DFT results

DFT-PBEsol gives Al-site Ag at the symmetric tilt grain boundary with (112) boundary plane and [1-10] tilt axis in θ-CuAl2 (A = 0.83 nm² per solute) (remark: not checked against measurements) a solute binding energy at the most stable site relative to a substitutional site in bulk CuAl2, negative if bound of -0.56 eV.

RPBE//r2SCAN+rVV10 predicts that AlN(0001), with three F for every four top Al atoms, after adsorbing 6.0 HF per nm² (1.00 nm² cell) (remark: a rebuilt layer, which a real surface needn't reach; the polar slab has an unscreened field) has a vacuum level shift relative to the unmodified surface, referenced to the electrostatic potential deep in the slab of -0.27 eV.

DFT-HSE06 predicts that a pair made of a B substitutional on Si and a Mg substitutional on Si in beta-Si3N4 (#176) (charge 0, spin 1/2, about C1 symmetry, nucleus: Mg with 4 N at 1.90 to 2.06 Å, part of the defect, 2.06 Å from the atom with the most spin) has a ²⁵Mg NQCC of 17.3 MHz, a ηQ of 0.26, a N↑ − N↓ in the atom's Voronoi cell of 0.003 electrons, a s contribution to the site's PAW-sphere spin magnetisation of -0.001 electrons and a d-orbital spin population in the atom's PAW sphere of 0.002 electrons.

DFT-r2SCAN predicts that a pair made of a Ca substitutional on Ga and a Ga interstitial in monoclinic Ga2O3 (charge state +2, at two Ga sites coordinated by 4 O at 1.84–1.87 Å and 6 O at 1.94–2.07 Å, respectively) has a net atomic charge from Bader analysis for one O atom 0.9 Å from the center of the defect of -1.32 e, a net atomic charge from Bader analysis for one Ga atom 1.1 Å from the center of the defect of 1.84 e, a net atomic charge from Bader analysis for one Ga atom 2.0 Å from the center of the defect of 1.94 e, an average net Bader charge of 3 oxygen atoms at a distance of 2.4 Å from the defect centre of -1.30 e, an average net Bader charge of 2 oxygen atoms at a distance of 2.7 Å from the defect centre of -1.29 e and an average net Bader charge of 3 oxygen atoms at a distance of 3.3 Å from the defect centre of -1.32 e.

DD-RSH-CAM gives B on Ga's site in wurtzite GaN (P63mc) a (+/0) defect level above the top of the valence band of 0.75 eV and a (+/0) defect level below the bottom of the conduction band of 2.89 eV.

HSE06-D3(BJ)//r2SCAN+rVV10 predicts that the reaction Zr* + 4 F* + SiH4(g) → Zr vacancy + ZrHF3(g) + SiH3F(g) at a top Zr atom (originally bonded to 6 F) on a-ZrF4 (1.39 nm² surface cell) (remark: r2SCAN+rVV10 missed its lab check on which materials etch; one site of one small amorphous model) has a ΔE_overall per atom removed of 3.80 eV.

optB88-vdW//rev-vdW-DF2 predicts that the reaction Ti(N(CH3)2)3(Cp)* → Ti(CH3NCH2)(N(CH3)2)2(Cp)* + H* on Si-terminated C54-TiSi2(111) precovered with 3.3 N(CH3)2 per nm² (surface cell area 1.82 nm²) (remark: the same calculation in rev-vdW-DF2 missed its lab check on clean surfaces' barriers; the surface itself rearranges; it binds differently on the clean surface) has a difference in gas-referenced transition-state energy between the covered and clean surfaces (covered − clean) of 0.67 eV.

DFT-HSE06 predicts that interstitial Cr in alpha-Bi2Se3 (remark: a lower state may be missing; a charge may not be stable; this method missed its lab check on levels) has a ZPL energy for electron capture by the +3 charge state of 0.61 eV, a Franck–Condon relaxation energy on electron trapping by the +3 charge state of 0.28 eV, a mean phonon energy of the q → q − 1 electron-capture transition with q = +3 of 16 meV, a lower bound on the electron–phonon coupling strength (Huang–Rhys S) for electron capture at defect charge +3 of 17.2, a classical electron capture barrier ΔEb (initial charge +3) of 0.09 eV and an emission peak energy for radiative electron capture in charge state +3 of 0.33 eV.

DFT-r2SCAN gives the Ni-S pair (Ni on Cu's site and S on Cu's site) in Cu (#225) (108-site supercell, pair separation 3.66 Å, lattice-site separation 3.57 Å, 4 common host neighbors) an atomic magnetic moment of nickel of 0.00 μB and an atomic magnetic moment of sulfur of 0.00 μB.

DFT-r2SCAN predicts that an In atom (bonded to 6 O; 3.97 Å from the defect) at an O vacancy with one H 2.3 Å away (charge -1; as H on metal; the missing O was bonded to 1 In, 1 Ga and 1 Zn; the metals nearest to the vacant site are Ga at 1.6 Å, In at 1.8 Å, Zn at 2.6 Å, Zn at 2.9 Å and Ga at 3.4 Å) in amorphous In-Ga-Zn oxide (In:Ga:Zn = 2:1:1) (remark: such values missed their lab check, which had only other elements; a learned potential made the glass; metals trap two of the electrons, and in HSE06 such forms are almost never as stable as charge +1) has a C_Q (e²qQ/h) of ¹¹⁵In of 251 MHz and an asymmetry parameter η of the electric field gradient tensor of 0.63.

DFT (LDA) gives polar orthorhombic (Pca21) ZrO2 with La on 6.25% of the cation sites and compensating vacancies on 1.56% of the O sites (+1% biaxial strain relative to the polar phase's (111) plane, lowest-energy orientation for this phase, one Zr30La2O63 SQS cell) (remark: not checked against measurements) a minimum pseudocubic lattice parameter of 5.061 Å, a bpc (apc ≤ bpc ≤ cpc) of 5.095 Å and a maximum pseudocubic lattice parameter of 5.256 Å.

DFT-r2SCAN predicts that vacancy-mediated Rh diffusion in ZrC (#225) (substituting for C, as a complex with a vacant C site) (remark: not checked against measurements) has a vacancy–solute binding energy, positive for attraction of 0.29 eV.

ωB97M-V//ωB97X-D3(BJ) gives the gas-phase dissociation Hf(allyl)(NMe2)3⁺ → Hf(allyl)(NMe2)2⁺ + NMe2 (remark: not checked against measurements) a dissociation energy at 0 K of 2.25 eV.

harmonic transition-state theory on r2SCAN+rVV10//rev-vdW-DF2 predicts that the elementary step CH3C(CH3)NCCHN* → CH3C(CH2)NCCHN* + H* at the Co/Si-terminated (110) surface of CoSi2 (remark: the same calculation in rev-vdW-DF2 missed its lab check on barriers) has a log₁₀ of the forward rate constant kf (s⁻¹) at 200 °C of 2.3, a log₁₀ of the forward rate constant kf (s⁻¹) at 300 °C of 3.9, a log₁₀ of the forward rate constant kf (s⁻¹) at 400 °C of 5.1 and a log10(k_rev/s⁻¹) at 300 °C, per site at unit coverages of 5.3.

ωB97X-D3(BJ) gives the transition state for gas-phase oxidative addition of CH3CH2I to IrCl3 to give Ir(C2H5)Cl3I (S = 0 pathway) an absolute frequency of the imaginary mode of 72 cm-1, a bond length d_Ir–H of the additional bond between the two reacting species of 1.87 Å, a Mayer bond order (MBO) of the additional Ir–H bond linking the reactants of 0.23, a bond length d_Cl–I of the additional bond between the two reacting species of 4.92 Å, a Mayer bond order (MBO) of the additional Cl–I bond linking the reactants of 0.14 and an overall charge on the first reactant's atoms by Hirshfeld (stockholder) partitioning of -0.18 e.

HSE06-D3(BJ)//r2SCAN+rVV10 predicts that the reaction Hf(tfac)3* + F* + Htfac(g) → Hf(tfac)4* + HF(g) (tfac = trifluoroacetylacetonate) at a top Hf atom (originally bonded to 6 F; already out on the surface, 6.3 Å from its lattice site) on F-terminated m-HfO2(-111) (18.3 F nm⁻²) (with surface reconstruction, 1.31 nm² surface cell) (remark: not checked against measurements; a state may be metastable; crowded by its periodic images; includes a rearrangement of the surface; the surface has many rebuilt forms, and lower ones may exist; the surface is metastable, as it has a lower form) has a ligand-uptake reaction energy of -0.02 eV.

HSE06-D3(BJ)//r2SCAN+rVV10 gives the etch step (*Si)2SiBr2 + Br(g) → (*Si)SiBr3 + *Si• (Br• breaking the Si-Si back bond; once the site has reacted with 1 Br2) on Br-terminated Si(100)-(2×1), one Br per dimer atom (1.18 nm² surface cell) (remark: not checked against measurements; includes the strain of a crowded layer; one ligand starts as a bridge to another atom; other bonds change too; without the halogen atom's spin-orbit coupling) a reaction energy from the separated reactants to the product of -1.39 eV.

r2SCAN+rVV10 on rescaled rev-vdW-DF2 geometries predicts that B diffusion toward the bulk at the Si-terminated NiSi2(111) surface (starting at the energetically preferred surface site and ending at the preferred site in the first 2.58 Å below the surface, 2.0 B atoms/nm²) (remark: not checked against measurements; a lower route may have been missed; the saddle leads to a state with a displaced host atom) has an energy barrier for the entire pathway, neglecting zero-point vibrational energy of 1.16 eV.

r2SCAN+rVV10 gives a capacitor at V = 0 (film: wurtzite Al0.67Sc0.33N (0001), both electrodes: TiN (111) with Ti termination) (8 cation planes thick, ordered alloy with zigzag chains of the rarer cation, rock-salt TiN strained to fit the film, single domain, with In in place of all the outermost cations at its top interface, polarized away from the top interface, planes counted from the interface that the polarization points away from) (remark: not checked against measurements; the electrode is strained by up to 5.6%; an interface reacted) a DOS(EF) of cation plane 7 of 0.012 per eV per cation and a DOS(EF) of cation plane 8 of 0.045 per eV per cation.

r2SCAN+rVV10 predicts that the etch step (*Si)GeF3 + HF(g) → *SiH + GeF4(g) (HF breaking the last Ge-Si back bond; once the site has reacted with 2 F2) on (2×1)-reconstructed Si0.5Ge0.5(100) surface with each dimer atom terminated by one fluorine atom (at the Ge that starts bonded to F at 1.70, F at 1.76, F at 1.76, F at 2.27 and Si at 2.37 Å, whose 2.37 Å bond breaks, 1.22 nm² cell) (remark: may include the relief of strain in an etched pit; one random arrangement of the alloy; other bonds change too) has a bond length d_Si–H in the product for the bond formed in the reaction of 1.48 Å.

DFT-HSE06 predicts that an Au substitutional in diamond (C) (net spin moment: 2 μB for charge +1, 3 μB for charge 0) (remark: the spin is unsure; such values missed their lab check) has a ΔE_rel at q = +1, initial geometry q = 0 of 0.17 eV, a S (q = +1, from the q = 0 geometry) of 5.1, an effective phonon energy at charge +1, +1/0 configuration coordinate of 34 meV, a ΔE_rel at q = 0, initial geometry q = +1 of 0.16 eV, a S (q = 0, from the q = +1 geometry) of 4.9 and an effective phonon energy at charge 0, +1/0 configuration coordinate of 33 meV.

DFT-r2SCAN predicts that a pair made of a W substitutional on Hf and a vacancy on the O sublattice in m-HfO2 (O site surrounded by 3 Hf atoms averaging 2.08 Å away, m_tot(q = -2) = 2 μB, m_tot(q = -3) = 1 μB) (remark: the spin is unsure; this method missed its lab check) has a (2-/3-) defect level above the top of the valence band of 4.16 eV and a (2-/3-) defect level below the bottom of the conduction band of 0.42 eV.

DFT-r2SCAN gives an Ag substitutional on Zn in ZnInGaO4 (#160) (ordered structure, +1 charge state) an Ag self-force constant along the softest principal axis of 11.0 eV/Å², an on-site force constant of Ag along the intermediate principal axis of 11.0 eV/Å² and an on-site spring constant k_max of silver in the direction of greatest stiffness of 27.4 eV/Å².

PBE0-D3(BJ)//ωB97X-D3(BJ) gives the product complex of the vapor-phase ligand redistribution Pt(CH3)2F4 + Al(CH3)3 → Pt(CH3)3F3 + Al(CH3)2F (calculated as a singlet) (remark: not checked against measurements) a relative enthalpy at 298 K (vs. separated reactants) of -378.4 kJ mol⁻¹.

DFT-PBEsol gives Mn on Au's site at the 1/2⟨110⟩ edge dislocation in Au (#225) (1/2⟨110⟩(111) slip system, dislocation line along ⟨112⟩, one defect every 10.0 Å along the dislocation) a shortest bond length of Mn at the dislocation core of 2.78 Å, a Löwdin charge on Mn at the dislocation core of 0.51 e, a local magnetic moment of Mn at the dislocation core (Hirshfeld partitioning) of 3.96 μB, a distance r from the core center, most stable site of 6.4 Å and an excess Voronoi volume of its most stable site in the clean dislocation core of -0.7 %.

rev-vdW-DF2 predicts that Ti substituting for one Al atom at a depth of 2.9 Å in Al-terminated NiAl(100) (remark: this method missed its lab check on pure metals) has a segregation energy relative to the equivalent site 5.7 Å below the surface (negative if this site is favored) of -0.17 eV.

DFT (LDA) gives a bilayer of α-In2Se3-type Al2Te3 (fourfold side up) on α-In2Se3-type Al2Te3 (fourfold side down) sliding from AbBcA BaCcB to AbBcA CbAaC stacking (sites lettered from the bottom, anions in capitals) (remark: not checked against measurements) a lattice parameter fixed to that of the isolated monolayer of 4.035 Å, a change in the potential step ΔV = V(vacuum above) − V(vacuum below) of -129.5 mV, a half the magnitude of the change in 2D out-of-plane polarization on switching of 0.573 pC/m, a peak interlayer shear stress τ_max of 346 MPa, a single-layer 2D elastic constant C11 of 80.4 N/m and a single-layer 2D elastic constant C12 of 27.4 N/m.

DFT-r2SCAN predicts that calcium- and niobium-codoped wurtzite GaN, with 25% and 12.5% of cation sites occupied, respectively (zero external stress, random alloy modelled by one Ga30Ca12Nb6N48 SQS) (remark: not checked against measurements; functionals disagree widely) has an electromechanical coupling coefficient k_t² of 0.0 %.

r2SCAN+rVV10 gives a surface Al atom (bonded to 9 Al, and to N of the adsorbate; 0.1 Å above the adsorbate-free surface's top heavy atom; one of 2 alike) beside reacted NO (split into N (on Al) and O (on Al)) on bare Al(111) surface (adsorbate coverage of 0.91 per nm²) (remark: other products may be lower) a minimum Al–Al bond length of 2.76 Å, a largest bonded Al–Al distance of 2.99 Å and a surface–adsorbate Al–N bond length of 1.83 Å.

HSE06 on r2SCAN geometries predicts that an extra Y atom in phosphosilicate glass with one P to eight Si (midgap Fermi level) (remark: not checked against measurements; the glass is a bond-switching model) has a minimum-energy charge state q of 1 e.

DFT-r2SCAN predicts that an O atom (bonded to 1 In and 2 Ga; 2.25 Å from the defect) at interstitial H (charge -1; as a hydroxyl; nearest metals Ga at 2.6 Å, In at 2.6 Å, In at 2.6 Å, Ga at 3.1 Å and In at 3.2 Å) in a-In-Ga-O (cation ratio In:Ga = 1:1) (remark: not checked against measurements; a learned potential made the glass; it may ionize in a larger cell; metals trap two of the electrons, and in HSE06 such forms are almost never as stable as charge +1; includes a lasting rearrangement of the glass; without the cell's charged background, about 0.2 eV higher per unit of positive charge; with the core hole its sign may differ) has an O 1s binding energy shift in the initial-state approximation, relative to the O mean in the pristine film of 0.00 eV and an initial-state O 1s core-level binding energy shift relative to the same atom in the defect-free structure of 0.13 eV.

r2SCAN+rVV10//rev-vdW-DF2 gives cleavage of TaI5* into TaI4* + I* on an Al3Ta(110) slab terminated by Al and pre-covered by 5.0 C2H5 per nm² (surface cell area 1.4 nm²) (remark: the same calculation in rev-vdW-DF2 missed its lab check on clean surfaces' barriers; the layer rearranges into a higher form than its reference, and a lower one may exist; it binds differently on the clean surface) a difference in gas-referenced transition-state energy between the covered and clean surfaces (covered − clean) of 2.09 eV.